Within GFN1-xTB (tight binding), trigonal WMoS2Se2 (P3m1, No. 156) (pressure: 0.5 GPa) is found to have an effective mass of electrons of 1.22 m_0.
Within PET-OMat-S+D3(BJ) (machine-learned potential), cubic Rb2HfCl6 (Fm-3m, No. 225) (cell parameters taken from Cs2HfCl6) is found to have a longitudinal sound speed in the polycrystalline material of 2.239 km s⁻¹, a transverse wave speed cT in a polycrystalline solid of 1.167 km s⁻¹ and a Debye temperature ΘD from the average sound velocity of 123.2 K.